{"compound": "CaIrO3-type MgSiO₃", "system": "+2.25% shear strain between [010] and [100]", "method": "r²SCAN", "strain energy E_s [meV/atom]": 1.015, "shear stress component [GPa]": 1.774}
{"compound": "SnNa₂GeCl₆", "space_group": "R3", "system": "-1.5% uniaxial strain along [1-100], other dimensions held", "method": "LDA", "strain energy E_s [meV/atom]": 0.498, "σ_uniaxial (tensile > 0) [GPa]": -0.430}
{"compound": "Bi₃GaAl₂Rb₃H₃", "space_group": "R3", "system": "+3% uniaxial strain along [1-100], other dimensions held", "method": "GGA-PBEsol", "strain energy E_s [meV/atom]": 4.470, "σ_uniaxial (tensile > 0) [GPa]": 1.686}
{"compound": "w-BAs", "system": "+0.5% biaxial strain in the (10-10) plane", "method": "BEEF-vdW", "strain energy E_s [meV/atom]": 0.718, "half-trace of the in-plane stress tensor (compression negative) [GPa]": 1.685}
{"compound": "rhombohedral double perovskite BiBa₂SbO₆", "system": "+2% biaxial strain in the (0001) plane, other dimensions held", "method": "r²SCAN", "strain energy E_s [meV/atom]": 11.62, "half-trace of the in-plane stress tensor (compression negative) [GPa]": 5.641}
{"compound": "Mo₂SSe₂Te", "space_group": "Pm", "system": "+2% biaxial strain in the (001) plane", "method": "SevenNet-l3i5+D3(BJ) (machine-learned potential)", "strain energy E_s [meV/atom]": 8.863, "half-trace of the in-plane stress tensor (compression negative) [GPa]": 3.401}
{"compound": "Pb₂Sn₂HgS₅ (lead tin mercury sulfide)", "space_group": "Cm", "system": "-0.75% biaxial strain in the (010) plane", "method": "r²SCAN", "strain energy E_s [meV/atom]": 0.870, "half-trace of the in-plane stress tensor (compression negative) [GPa]": -0.728}
{"compound": "stishovite (SiO2)", "space_group": "P42/mnm", "system": "-1% uniaxial strain along [100]", "method": "PET-OMAD-S+D3(BJ) (machine-learned potential)", "strain energy E_s [meV/atom]": 0.718, "σ_uniaxial (tensile > 0) [GPa]": -3.198}
{"compound": "In₂TaNbO₈ (indium tantalum niobium oxide)", "space_group": "P2", "system": "-1.5% biaxial strain in the (010) plane", "method": "GGA-PBEsol", "strain energy E_s [meV/atom]": 4.753, "half-trace of the in-plane stress tensor (compression negative) [GPa]": -4.224}
{"compound": "Si₂CGe", "space_group": "P-4m2", "system": "-1.5% uniaxial strain along [100], other dimensions held", "method": "GFN1-xTB (tight binding)", "strain energy E_s [meV/atom]": 2.967, "σ_uniaxial (tensile > 0) [GPa]": -3.853}
{"compound": "Ga₄C₃ (gallium carbide)", "space_group": "R-3m", "system": "+1.6% biaxial strain in the (0001) plane, other dimensions held", "method": "PET-OMat-S (machine-learned potential)", "strain energy E_s [meV/atom]": 7.166, "half-trace of the in-plane stress tensor (compression negative) [GPa]": 5.400}
{"compound": "GaInB₂N₄", "space_group": "I-42m", "system": "-0.8% biaxial strain in the (110) plane", "method": "vdW-DF2", "strain energy E_s [meV/atom]": 1.941, "half-trace of the in-plane stress tensor (compression negative) [GPa]": -3.765}
{"compound": "wurtzite BeO", "system": "-2% biaxial strain in the (10-10) plane", "method": "LDA", "strain energy E_s [meV/atom]": 8.984, "half-trace of the in-plane stress tensor (compression negative) [GPa]": -11.09}
{"compound": "Zn2SSe", "space_group": "R3m", "system": "+2% biaxial strain in the (0001) plane, other dimensions held", "method": "optB88-vdW", "strain energy E_s [meV/atom]": 7.712, "half-trace of the in-plane stress tensor (compression negative) [GPa]": 2.836}
{"compound": "Hf4RhIn", "space_group": "P4/mmm", "system": "-2.4% biaxial strain in the (001) plane", "method": "PET-OMAD-S (machine-learned potential)", "strain energy E_s [meV/atom]": 3.304, "half-trace of the in-plane stress tensor (compression negative) [GPa]": -1.110}
{"compound": "ZnWO₄ (zinc tungsten oxide)", "space_group": "P2/c", "system": "+1.2% uniaxial strain along [001]", "method": "GGA-PBEsol", "strain energy E_s [meV/atom]": 0.967, "σ_uniaxial (tensile > 0) [GPa]": 2.388}
{"compound": "Au", "space_group": "Fm-3m", "system": "-1.5% uniaxial strain along [001]", "method": "WC", "remark": "doubtful: the k-mesh, or the interpolation on it, may be too coarse", "strain energy E_s [meV/atom]": -0.128, "σ_uniaxial (tensile > 0) [GPa]": -0.248}
{"compound": "Zn₃Cd₄S₆Se", "space_group": "R3m", "system": "+0.5% biaxial strain in the (0001) plane", "method": "r²SCAN", "strain energy E_s [meV/atom]": 0.394, "half-trace of the in-plane stress tensor (compression negative) [GPa]": 0.537}
{"compound": "Mg2AgGaTe4", "space_group": "I-42m", "system": "+4.5% uniaxial strain along [001], other dimensions held", "method": "AM05", "strain energy E_s [meV/atom]": 11.47, "σ_uniaxial (tensile > 0) [GPa]": 2.244}
{"compound": "InGaAl₃N₅ (indium gallium aluminum nitride)", "space_group": "R3m", "system": "+1.5% biaxial strain in the (0001) plane", "method": "PET-OMAD-S (machine-learned potential)", "strain energy E_s [meV/atom]": 6.141, "half-trace of the in-plane stress tensor (compression negative) [GPa]": 5.518}
{"compound": "Zr₃SeS₅", "space_group": "R3", "system": "-0.5% biaxial strain in the (0001) plane", "method": "PET-OMAD-S+D3(BJ) (machine-learned potential)", "strain energy E_s [meV/atom]": 0.482, "half-trace of the in-plane stress tensor (compression negative) [GPa]": -0.757}
{"compound": "Sn₂Pb₃Si₃ (tin lead silicide)", "space_group": "Cmm2", "system": "+1% biaxial strain in the (001) plane", "method": "PET-MAD-S 1.6 (machine-learned potential)", "strain energy E_s [meV/atom]": 1.168, "half-trace of the in-plane stress tensor (compression negative) [GPa]": 0.608}
{"compound": "LiZrPtGa", "space_group": "F-43m", "system": "+1.5% biaxial strain in the (001) plane", "method": "GGA-PBEsol", "strain energy E_s [meV/atom]": 3.594, "half-trace of the in-plane stress tensor (compression negative) [GPa]": 2.573}
{"compound": "Ca₂NI", "space_group": "P6₃/mmc", "system": "+3% biaxial strain in the (10-10) plane, other dimensions held", "method": "r²SCAN", "strain energy E_s [meV/atom]": 15.43, "half-trace of the in-plane stress tensor (compression negative) [GPa]": 3.360}
{"compound": "Zn₅CdS₄Se₂", "space_group": "P3m1", "system": "+4.5% shear strain between [0001] and [11-20]", "method": "r²SCAN", "strain energy E_s [meV/atom]": 3.230, "shear stress component [GPa]": 1.066}
{"compound": "GaIn₂TeSe₂", "space_group": "P3m1", "system": "-0.8% uniaxial strain along [11-20]", "method": "PET-OMAD-S+D3(BJ) (machine-learned potential)", "strain energy E_s [meV/atom]": 0.339, "σ_uniaxial (tensile > 0) [GPa]": -0.481}
{"compound": "Na₂K₂OSe", "space_group": "P4mm", "system": "+1.6% biaxial strain in the (100) plane, other dimensions held", "method": "LDA", "strain energy E_s [meV/atom]": 2.528, "half-trace of the in-plane stress tensor (compression negative) [GPa]": 1.231}
{"compound": "CuRbCs₄O₂Te", "space_group": "P4/mmm", "system": "+1.12% shear strain between [110] and [001]", "method": "GGA-PBEsol", "strain energy E_s [meV/atom]": 0.068, "shear stress component [GPa]": 0.055}
{"compound": "Mg3MoP4", "space_group": "Pmn21", "system": "-0.5% uniaxial strain along [100]", "method": "PET-OMAD-S (machine-learned potential)", "strain energy E_s [meV/atom]": 0.049, "σ_uniaxial (tensile > 0) [GPa]": -0.127}
{"compound": "Ge6SiC", "space_group": "R3m", "system": "-1% uniaxial strain along [0001]", "method": "MACE-MPA-0 (machine-learned potential)", "strain energy E_s [meV/atom]": 0.701, "σ_uniaxial (tensile > 0) [GPa]": -1.113}
{"compound": "Au-Li-Ag compound Au₆LiAg", "space_group": "Cmmm", "system": "+1.5% uniaxial strain along [010], other dimensions held", "method": "MACE-MPA-0 (machine-learned potential)", "strain energy E_s [meV/atom]": 1.517, "σ_uniaxial (tensile > 0) [GPa]": 1.807}
{"compound": "Hg₄MgSe₄Te", "space_group": "I-4m2", "system": "+2.4% biaxial strain in the (001) plane", "method": "PET-OMat-S (machine-learned potential)", "strain energy E_s [meV/atom]": 4.061, "half-trace of the in-plane stress tensor (compression negative) [GPa]": 0.855}